C2/m Ga2O3(100) on P4/nmm ThOTe(001) by r2SCAN+rVV10 with HSE06 band edges -> VBO (film relative to the substrate) -2.49 eV, CBO (film relative to the substrate) 1.14 eV
I41/a ZrGeO4(001) on P41212 SiO2(001) by r2SCAN+rVV10 with HSE06 band edges -> VBO (film relative to the substrate) 0.148 eV, CBO (film relative to the substrate) -1.59 eV
C2/m AlNbO4(001) on Pnma SrV2O6(100) by r2SCAN+rVV10 with HSE06 band edges -> VBO (film relative to the substrate) 2.16 eV, CBO (film relative to the substrate) 3.07 eV
Fm-3m YN(100) on P63mc ZnO(11-20) by r2SCAN+rVV10 with HSE06 band edges -> VBO (film relative to the substrate) 1.85 eV, CBO (film relative to the substrate) 0.389 eV
P4/nmm SnO(001) on I-42d MgSiAs2(001) by r2SCAN+rVV10 with HSE06 band edges -> VBO (film relative to the substrate) 0.562 eV, CBO (film relative to the substrate) -0.953 eV
Amm2 BaTiO3(100) on F-43m SiC(110) by r2SCAN+rVV10 with HSE06 band edges -> VBO (film relative to the substrate) -2.02 eV, CBO (film relative to the substrate) -0.732 eV
P213 RuSi(110) on P42/mnm SnO2(110), fit 4 by r2SCAN+rVV10 with HSE06 band edges -> VBO (film relative to the substrate) 2.87 eV, CBO (film relative to the substrate) 0.717 eV
F-43m InP(100) on I-42d MgGeP2(001) by r2SCAN+rVV10 with HSE06 band edges -> VBO (film relative to the substrate) 0.232 eV, CBO (film relative to the substrate) -0.472 eV